Computed values

a mean-field microkinetic model on optB88-vdW//rev-vdW-DF2 (worse than guessing on published processes) run on Ir(MeCp)(COD)/CH3OH process for thermal ALD of Ir on Ir(111), doses: 10 Pa for 2 s then 100 Pa for 10 s, with 5 s purges, cod: 1,5-cyclooctadiene (remark: this model missed its lab check; the model has no sink for the precursor's carbon, so any that stays limits growth; no growth of Ir, with solid C favoured; that may be false, as this functional puts deposition too far uphill) finished: net per-cycle Ir growth at 100 °C = 0.00 atoms/nm², net per-cycle Ir growth at 200 °C = 0.00 atoms/nm², net per-cycle Ir growth at 300 °C = 0.00 atoms/nm², net per-cycle Ir growth at 400 °C = 0.00 atoms/nm²